With ωB97M-V//PBE0-D3(BJ), we obtain for the gas-phase reaction Ti(N(CH3)2)4 → Ti(N(CH3)2)3 + N(CH3)2 (remark: not checked against measurements; unsure, as CCSD(T) disagrees) a reaction enthalpy at 298 K of 316.8 kJ/mol.

Calculations on the reaction Al* + 3 F* + 3 CH3OH(g) → Al vacancy + Al(OCH3)3(g) + 3 HF(g) at a top Al atom (originally bonded to 3 F and 3 O) on F-terminated α-Al<sub>2</sub>O<sub>3</sub>(0001) (10.2 F/nm²) (1.37 nm² supercell with the surface rebuilt) with RPBE//r2SCAN+rVV10 (remark: r2SCAN+rVV10 missed its lab check on which materials etch; the starting site has a lower form; the surface has many rebuilt forms, and lower ones may exist) yield an overall reaction energy, normalized per atom removed of 4.51 eV.

Calculations on substitutional Sn on the Si site at the (6,2) double Shockley stacking fault on the (0001) plane in SiC (P6<sub>3</sub>mc, no. 186) (polytype 4H, Zhdanov indices listed towards the silicon face, defect charge 0, with respect to its h site in the unfaulted crystal) with PBEsol on rescaled r2SCAN geometries (VASP) (remark: not checked against measurements) yield an E<sub>site</sub> (cubic stacking, 0.9 Å from the fault midplane toward the anion face) of 0.037 eV and a site energy at 1.6 Å from the fault center toward the cation face (cubic stacking) of 0.036 eV.

With DFT-r2SCAN, we obtain for the deformation stacking fault I2 on the (0001) basal plane of a random hexagonal close-packed Ru<sub>0.917</sub>Ta<sub>0.083</sub> alloy (without solute segregation) (remark: this method missed its lab check) a specific fault energy of 519 mJ/m².

With RPBE//rev-vdW-DF2, we obtain for CCHCHCHC adsorbed on Ni(111) (remark: the same calculation in rev-vdW-DF2 missed its lab check) a formation energy relative to CH<sub>4</sub>(g) and H<sub>2</sub>(g) of 6.68 eV.

Calculations on the reaction Ru(dmbd)(CO)3 → Ru(dmbd)(CO)2* + CO* (dissociative adsorption; dmbd = 2,3-dimethylbutadiene) on unpassivated Co(0001) surface (surface cell area 0.84 nm²) with r2SCAN+rVV10 (remark: not checked against measurements) yield an E<sub>ads</sub> of the unreacted molecule (negative = bound) of -2.81 eV, a product energy referenced to the separated reactants of -3.11 eV and a best-site reaction energy, separated reactants to product (best of the sites found) of -3.28 eV.

With DFT-r2SCAN, we obtain for the coherent twin boundary on (111) in Au (Fm-3m) (under 3% tensile strain along the plane's normal, counting the work against that constant stress) (remark: not checked against measurements) a planar fault energy of 6.7 mJ/m².

With B2GP-PLYP-D3(BJ)//ωB97X-D3(BJ), we obtain for dissociative electron ionisation of an isolated B(CF<sub>3</sub>)Cl<sub>2</sub> molecule into B(CF<sub>3</sub>)Cl⁺, atomic chlorine and 2 outgoing electrons (remark: not checked against measurements) a 0 K thermochemical threshold energy of 13.32 eV.

With PBEsol on r2SCAN+rVV10 geometries, we obtain for a Pca2_1 Hf<sub>0.5</sub>Zr<sub>0.5</sub>O<sub>2</sub> (001) slab in vacuum (4 cation layers) (bulk P<sub>s</sub> along c, interleaved Hf and Zr atomic layers, nothing adsorbed, faces named from the direction of P<sub>s</sub> as cut) (remark: not checked against measurements; the film left that phase as it relaxed, and what it became depends on the search) a slab energy in excess of the bulk crystal divided by the total area of both surfaces of 1.456 J/m2, a ΔE vs. bulk monoclinic (P21/c) of 656.5 meV per cation and an electron potential energy in vacuum outside the positive polar surface minus that outside the negative one of 0.00 eV.

Calculations on a single adatom of Mo on the Cu(111) substrate capped with one pseudomorphic Ir layer with DFT-PBEsol (remark: not checked against measurements; the added element's arrangement is assumed) yield an activation energy for adatom hopping along the easiest direction of 0.543 eV.

Calculations on AlH2(acac) adsorbed on Al-terminated RuAl(100) (acac: acetylacetonate) with detailed balance with unit sticking on RPBE//rev-vdW-DF2 (remark: the same calculation in rev-vdW-DF2 missed its lab check on binding energies) yield a log10 k<sub>des</sub>(200 °C) in s⁻¹ of 5.5, a log10 k<sub>des</sub>(300 °C) in s⁻¹ of 8.1 and a log10 k<sub>des</sub>(400 °C) in s⁻¹ of 10.0.

Calculations on acetylacetone (enol) adsorbed on bare Cu2O(111) (coverage 0.81 per nm², intact) with r2SCAN+rVV10 yield a shortest adsorbate–surface O–Cu distance of 1.85 Å, a shortest H···O hydrogen-bond distance in O-H···O, adsorbate as donor of 1.73 Å, a largest Δr(O–H) upon adsorption of -0.034 Å, a largest C-C bond length change, adsorbed minus free molecule of -0.013 Å and a largest Δr(C–O) upon adsorption of 0.012 Å.

With r2SCAN+rVV10//rev-vdW-DF2, we obtain for AlClF2 adsorbed on Al/Ni-terminated NiAl(110) (remark: the same calculation in rev-vdW-DF2 missed its lab check on binding energies) a Gibbs free energy change on adsorption (harmonic) at 200 °C and 10 Pa of -0.87 eV, a Gibbs free energy change on adsorption (harmonic) at 300 °C and 10 Pa of -0.60 eV and a Gibbs free energy change on adsorption (harmonic) at 400 °C and 10 Pa of -0.34 eV.

Calculations on the point defect Cu<sub>Al</sub> in Al<sub>3</sub>Ti (I4/mmm, no. 139) (D0_22-ordered, aluminum site at Wyckoff 2b) with r2SCAN + defect scattering theory (remark: not checked against measurements) yield an isotropic average of the dilute-limit defect resistivity per at.% of 8.02 μΩ cm per at.%, an a-axis residual resistivity per atomic percent in the dilute limit of 8.03 μΩ cm per at.% and a residual resistivity increase per at.% of defects along [001], dilute limit of 8.02 μΩ cm per at.%.

With DFT-r2SCAN, we obtain for an O atom (bonded to 2 In and 2 Zn; 2.58 Å from the defect) at an O vacancy holding two H (charge 0; as two H on metals; the missing O was bonded to 3 In; nearest metals In at 1.9 Å, In at 2.2 Å, In at 2.3 Å, Zn at 2.9 Å and Zn at 3.2 Å) in amorphous InGaZnO_x (In/Ga/Zn molar ratio 4/2/3) (remark: such values missed their lab check; a learned potential made the glass) a ¹⁷O quadrupole coupling constant (C_Q) of 1.99 MHz and an electric-field-gradient (EFG) asymmetry η of 0.43.

Calculations on a Ga atom (bonded to 4 O; 3.41 Å from the defect) at an O vacancy holding one H (charge -1; as H on metal; the missing O was bonded to 3 Ga; nearest metals Ga at 1.6 Å, Ga at 1.8 Å, Ga at 2.1 Å, Ga at 3.4 Å and Ga at 3.6 Å) in amorphous InGaZnO_x (In/Ga/Zn molar ratio 1/3/2) with DFT-r2SCAN (remark: not checked against measurements; a learned potential made the glass; metals trap two of the electrons, and in HSE06 such forms are almost never as stable as charge +1; without the cell's charged background, about 0.2 eV higher per unit of positive charge; with the core hole its sign may differ) yield a Ga 1s binding energy shift without final-state effects, relative to the Ga average in the defect-free film of 0.43 eV and an initial-state contribution to the Ga 1s binding energy shift, referenced to the same atom with no defect present of -0.01 eV.

Calculations on the (10-11)[1-210] symmetric tilt grain boundary in hcp Re with DFT-r2SCAN yield a radius of the largest empty sphere, measured to the nearest atom center of 1.95 Å.

Calculations on gaseous SbCl4 (name: antimony tetrachloride) with ωB97M-V//ωB97X-D3(BJ) (remark: not checked against measurements) yield a VIE of 9.41 eV, an adiabatic IP of 8.18 eV, a VEA of 3.54 eV, an EA_adiab of 4.48 eV and a negative-ion vertical detachment energy of 5.03 eV.

With transition-state theory on optB88-vdW//r2SCAN+rVV10, we obtain for MoO2Cl2 adsorbed on a full inhibitor layer of 1-hexyne (bound by BuCCH → C6H9* + ½ H2; 5.6 per nm²) on TiN(100) (clean surface) (1.78 nm² surface unit cell) (remark: not checked against measurements; with estimated vibrations) a log10(k<sub>des</sub>/s⁻¹) for molecular desorption at 250 °C of 12.0 and a log10(k<sub>des</sub>/s⁻¹) for molecular desorption at 400 °C of 13.0.

Calculations on a Zn atom (neighbours O at 1.91, 1.93, 1.96 and 2.00 Å; nearest metal Zn at 2.96 Å; 6.22 Å from the defect) at interstitial H (charge 0; as H on metal; nearest metals Zn at 1.6 Å, In at 2.0 Å, Zn at 2.5 Å, Zn at 2.7 Å and Ga at 3.0 Å) in non-crystalline InGaZnO<sub>4</sub> with DFT-r2SCAN (remark: a learned potential made the glass; the structure isn't a minimum in HSE06; the isotropic part lacks core polarization; this form is never the stable one in HSE06) yield a contact hyperfine coupling to the Zn-67 nucleus of -3.7 MHz, a ⁶⁷Zn hyperfine coupling A<sub>xx</sub> (smallest-magnitude principal value) of -2.7 MHz, a zinc-67 principal hyperfine parameter A of intermediate magnitude of -2.9 MHz and a ⁶⁷Zn hyperfine principal value (largest in magnitude) of -5.7 MHz.

Calculations on SrPtIn<sub>2</sub> (Cmcm, no. 63) (r²SCAN meta-GGA geometry, axes labelled b, c, a from longest to shortest) with LAK yield a ballistic conductance per unit area across the (111) plane of 0.403 ×10¹⁵ S/m².

Calculations on the band of the antisymmetric deformation of CH3 bonded to C (2 modes per cell) at the reacting site after the step N-H* + Si(nPr)Cl3 → N-Si(nPr)Cl2* + HCl on β-Si3N4(0001) with 6.0 NH2 and 6.0 NH per nm² (1.5 nm² cell) with DFT-PBEsol (remark: such values missed their lab check in r2SCAN+rVV10; the product may have lower forms) yield an intensity-weighted average harmonic wavenumber of 1422 cm^-1.

Calculations on the surface reaction SiH<sub>4</sub>(ads) + F(ads) → SiH<sub>3</sub>(ads) + HF(ads) on Si-terminated PtSi(011) (lattice parameters b < a < c) with rev-vdW-DF2 yield a breaking Si-H bond distance at the TS of 2.00 Å, a H···F distance in the TS geometry (bond making) of 1.25 Å, an imaginary frequency of the transition state (magnitude, rigid slab) of 1269 cm^-1, a Bader charge on the adsorbate in the transition state (net) of -0.38 e and a zero-point vibrational energy correction to the forward reaction barrier of -0.12 eV.

With HSE06-D3(BJ)//r2SCAN+rVV10, we obtain for the reaction O-H* + MoO2Br2 → O-MoO2Br* + HBr on amorphous WO<sub>3</sub> with 4.1 OH/nm² (model of the native oxide on W) (1.46 nm² surface unit cell) (remark: r2SCAN+rVV10 missed its lab check on barriers; one patch of a glass that a learned potential made) an E<sub>TS</sub> − E<sub>IS</sub>, with the adsorbed state as initial state (IS) of 0.57 eV and an apparent activation energy relative to the separated reactants of -0.16 eV.